Within PBE0@PBE, a sheet of SnGeSe2 is found to have a computed energy gap of 1.87 eV.

Within HSE06@PBE, the (010) RbK5Cl6 surface in #12 (d_slab = 6.7 Å) is found to have a valence band maximum below the vacuum level of 6.71 eV.